Calculated properties

r²SCAN + spin-orbit coupling predicts that NbFe$_{2}$Ni$_{9}$ [P4/mmm] has a MCA constant of -0.49 MJ/m³ and an E$_{MAE}$ of -0.069 meV per magnetic atom.

r²SCAN+rVV10 predicts that tetragonal NbAs(001) on top of Nowotny–Juza LiZnP(110) has an interface dipole potential of 0.88 eV.

DFT-r2SCAN predicts that magnesium metavanadate [C2/m] has a hole polaron effective mass of 20 m_e.

r²SCAN + spin-orbit coupling predicts that Fr$_{2}$RbMnO$_{4}$ [Imm2] has a MCA constant of 0.0099 MJ/m³ and an E$_{MAE}$ of 0.012 meV per magnetic atom.

r²SCAN + spin-orbit coupling gives CrFe$_{2}$Pd$_{9}$ [P4/mmm] an orbital magnetic moment of chromium with spins along c of 0.011 μ_B, an orbital magnetic moment of iron with spins along c of 0.068 μ_B and a Cr orbital magnetic moment (spin quantization axis along a) of 0.021 μ_B.

r²SCAN+U gives MgMnP4O12 [C2/c] (at 600 K) a frequency ω at which the normalized cumulative κ$_{L}$ reaches 50% of 79 cm^-1 and a frequency ω at which the normalized cumulative κ$_{L}$ reaches 90% of 1027 cm^-1.

r²SCAN + spin-orbit coupling gives C$_{8}$H$_{7}$CuO$_{2}$S [Pc] a ratio of electrical conductivity to relaxation time along the highest-conductivity axis at 600 K without doping of 3e-05 ×10¹⁸ per Ω m s, a ratio of electrical conductivity to relaxation time along the highest-conductivity axis at 900 K without doping of 0.0036 ×10¹⁸ per Ω m s, an undoped σ/τ along the second-best conducting axis at 600 K of 1.8e-05 ×10¹⁸ per Ω m s and an undoped σ/τ along the second-best conducting axis at 900 K of 0.0017 ×10¹⁸ per Ω m s.

r²SCAN+rVV10 gives HgGaSbTe [R3m] a zz component of the Hg electric-field-gradient tensor in its principal axis system of -16.9 ×10²¹ V/m², a (V$_{xx}$ − V$_{yy}$)/V$_{zz}$ at the Hg site of 0.00, a size of the Hg NMR quadrupolar coupling C$_{Q}$ of 158 MHz and a highest NQR transition frequency for Hg of 79.2 MHz.

r²SCAN + spin-orbit coupling gives CaMn$_{2}$Al$_{9}$ [P6/mmm] an orbital magnetic moment of manganese with spins along c of 0.013 μ_B and an orbital magnetic moment of manganese with spins along [120] of 0.021 μ_B.

DFT-r2SCAN predicts that ScAu$_{2}$Si [Cmcm] has a size of the Au NMR quadrupolar coupling C$_{Q}$ of 112 MHz and a highest NQR transition frequency for Au of 61.5 MHz.

r²SCAN+rVV10 predicts that PbCl3 [Pmmn] has a fraction of daylight transmitted by a 10-nm-thick film of 81 %.

DFT-r2SCAN gives BaAu$_{2}$Si$_{2}$ [Fddd] a size of the Au NMR quadrupolar coupling C$_{Q}$ of 493 MHz and a highest NQR transition frequency for Au of 256 MHz.

r²SCAN with HSE06 band edges gives Cl on O's site in LuNbO4 [P2/c] (site 4g at 0.25 0.07 0.59, in the growth that favours it most) (remark: further charges may be stable) a formation energy ΔE$_{f}$ with the Fermi level at the center of the bandgap of 1.00 eV.

r²SCAN + spin-orbit coupling predicts that YScMn2Ge2C [Cm] has a MCA constant of 0.092 MJ/m³ and an E$_{MAE}$ of 0.033 meV per magnetic atom.

DFT-r2SCAN predicts that the 193Ir Mössbauer spectrum of Co2IrSi [F-43m] has a quadrupole splitting (QS) at the Ir site of 0.01 mm/s, a zz component of the Ir electric-field-gradient tensor in its principal axis system of 0.049 ×10²¹ V/m² and a (V$_{xx}$ − V$_{yy}$)/V$_{zz}$ at the Ir site of 0.00.

DFT-r2SCAN gives SrHgCdF$_{6}$ [P-31c] a size of the Hg NMR quadrupolar coupling C$_{Q}$ of 96.0 MHz and a highest NQR transition frequency for Hg of 48.0 MHz.

r²SCAN with HSE06 band edges gives O vacancy in CaZr(SO4)3 [R3c] (site 18b at 0.03 0.21 0.56, in the growth that favours it most) (remark: further charges may be stable) a defect formation energy at the valence band maximum (q = +2) of -2.74 eV.

r²SCAN+U predicts that cubic perovskite strontium nickelate has a √⟨u²⟩ per Cartesian component for Sr at 0 K of 0.040 Å, a √⟨u²⟩ per Cartesian component for Ni at 0 K of 0.037 Å and a √⟨u²⟩ per Cartesian component for O at 0 K of 0.070 Å.

DFT-r2SCAN gives V$_{6}$AuAl$_{5}$ [Immm] a zz component of the Au electric-field-gradient tensor in its principal axis system of 20.3 ×10²¹ V/m², a (V$_{xx}$ − V$_{yy}$)/V$_{zz}$ at the Au site of 0.89, a size of the Au NMR quadrupolar coupling C$_{Q}$ of 269 MHz and a highest NQR transition frequency for Au of 151 MHz.

HSE06 + spin-orbit coupling gives Tl$_{2}$ZrS$_{3}$ [P2$_{1}$/m] a n$_{i}$(600 K) of 1.9e+14 cm⁻³.

GW (G0W0@r²SCAN) predicts that La2O2(O2) [C2/m] has a calculated energy gap of 5.77 eV.

DFT-r2SCAN predicts that the 193Ir Mössbauer resonance in SrLaIr$_{2}$Ga$_{2}$ [P-3m1] has a quadrupole splitting (QS) at the Ir site of 3.41 mm/s, a zz component of the Ir electric-field-gradient tensor in its principal axis system of 22.1 ×10²¹ V/m² and a (V$_{xx}$ − V$_{yy}$)/V$_{zz}$ at the Ir site of 0.00.

r²SCAN with HSE06 band edges gives Li on Zn's site in BaZnPF [P4/nmm] (in the growth that favours it most) a formation energy ΔE$_{f}$ with the Fermi level at the center of the bandgap of -0.10 eV.

DFT-r2SCAN gives the 193Ir Mössbauer resonance in MnIrGe$_{2}$ [C2/m] a quadrupole splitting (QS) at the Ir site of 1.69 mm/s, a zz component of the Ir electric-field-gradient tensor in its principal axis system of 9.48 ×10²¹ V/m² and a (V$_{xx}$ − V$_{yy}$)/V$_{zz}$ at the Ir site of 0.99.